crystal & space group & case & theory & minimum P-Si distance [Å] & minimum P-Nb distance [Å] & distance from P to the nearest ideal Si lattice site (vacant) [Å] \\
\hline
niobium disilicide (NbSi2) & #180 & P diffusing interstitially, on the way P takes a site of Si and pushes that atom out, at the highest saddle for diffusion along [001], P next to 4 Si and 5 Nb, host Si displaced off the lattice sites & DFT-r2SCAN & 2.26 & 2.54 & 0.30 \\